Computed values

According to r²SCAN, hexagonal Al<sub>2</sub>NiZr<sub>6</sub> (P-62m) has an elastic shear modulus of 55 GPa and a Young's modulus of elasticity of 141 GPa.
According to r²SCAN, zircon-type BNbO<sub>4</sub> has a bulk modulus K of 279 GPa.
According to r²SCAN, rhombohedral F<sub>6</sub>MgMn (R-3) (remark: the magnetic order is undecided) has a maximum magnetic moment on an individual atom of 2.43 μB, a saturation magnetic polarisation J<sub>s</sub> of 0.37 T and a ferromagnetic stabilization energy relative to the lowest competing magnetic order of 0.0 meV per magnetic atom.
According to r²SCAN+rVV10, Cs2InGaCl6 (Fm-3m) has a net magnetization of 0.00 Bohr magnetons per atom.
According to r²SCAN, orthorhombic CrH<sub>2</sub>RbS (Cmcm) has a net magnetization of 0.00 Bohr magnetons per atom.
At the r²SCAN+U level, RbAgCrF6 (F-43m) shows a net magnetization of 0.22 Bohr magnetons per atom.
According to r²SCAN, tetragonal CdCsCuTe<sub>2</sub> (I-4m2) has a V/N of 32.5 Å3/atom.
At the r²SCAN level, monoclinic B<sub>3</sub>Re<sub>5</sub>V (P2) (nonmagnetic calculation) shows a ΔE<sub>f</sub> of -0.37 eV per atom.